Compound	Symmetry	Method	Calculated electronic band gap [eV]
Ba5Sr4	#139	DFT (PBEsol)	0.00